Computed values

Calculations on the (1 1 0) surface plane of indium monoselenide (I4/mmm) with r2SCAN+rVV10 yield a surface formation energy of 0.39 J m-2.
Calculations on the (3 3 2) surface plane of Hf2Ni (I4/mcm) (no spin) with r2SCAN meta-GGA yield a surface formation energy of 2.10 J m-2.
With r2SCAN+rVV10, we obtain for the (100) surface of Rb2Cd5As4 (Cmcm) a surface formation energy of 0.51 J m-2.
Calculations on the (1 1 1) surface plane of Ag2Au2In (C2/c) with r2SCAN meta-GGA yield a surface formation energy of 0.87 J m-2.
Calculations on the (1 0 -1) surface plane of hexafluoroethane (C2/m) with r2SCAN+rVV10 yield a surface formation energy of 0.11 J m-2.
With r2SCAN+rVV10, we obtain for the (2-1-12) surface of Ni2Se3 (P-31c) a surface formation energy of 0.69 J m-2.
Calculations on the (011) surface of Zr3ZnN (Cmcm) with r2SCAN+rVV10 yield a surface formation energy of 2.09 J m-2.
With r2SCAN meta-GGA, we obtain for the (1 0 2) surface plane of Cu2InAlTe4 (I-4) a surface formation energy of 0.41 J m-2.